With r²SCAN+rVV10, we obtain for TlAgB₂Cl₈ (R3̄) an ab-plane effective electron mass of 1.1 m_e and a c-axis electron effective mass of 1.3 m_e.
With r²SCAN, we obtain for Zr₃RhIr₂ (Immm) a 4d-projected local density of states at the Fermi level per eV per zirconium atom of 0.42, a 4d-projected local density of states at the Fermi level per eV per rhodium atom of 0.24 and a 5d-projected local density of states at the Fermi level per eV per iridium atom of 0.27.
Calculations on CsLiPbS₂ (C2/m) with r²SCAN+rVV10 yield a b-axis electron effective mass of 0.39 m_e, an electron effective mass at 25° from [101̄] of 0.49 m_e and a m_e* along [101] of 0.78 m_e.
Calculations on NiIr₅Zn₆ (Cmmm) with r²SCAN yield a 3d-projected local density of states at the Fermi level per eV per nickel atom of 0.58, a 5d-projected local density of states at the Fermi level per eV per iridium atom of 0.87 and a 3d-projected local density of states at the Fermi level per eV per zinc atom of 0.030.
Calculations on Fe₂OF₃ (Pmn2₁) with r²SCAN+U shifted to the HSE06 gap yield a computed onset–gap separation (E_onset − E_gap) of 0.10 eV, a photon energy at which the direct absorption coefficient reaches 10 μm⁻¹ of 3.30 eV, an α at 589 nm (direct transitions only) of 0.00 per μm and an ideal PCE at 0.5 μm absorber thickness (direct transitions only) of 16.1 %.
With r²SCAN, we obtain for Fe₃Ni₂₀B₆ (Fm3̄m) a volume of 9.6 Å³/atom.
Calculations on Cs2RbMn3Cl9 (R-3m) with r²SCAN+U+rVV10 yield an average electron effective mass of 6.70 m_e.
Calculations on MgBe₂Te₃ (Cc) with r²SCAN+rVV10 shifted to the HSE06 gap yield a refractive index at 589 nm at 12° to the c axis of 2.64, a refractive index along the b axis at 589 nm of 2.65 and a refractive index at 589 nm for light polarized at 31° to a of 2.66.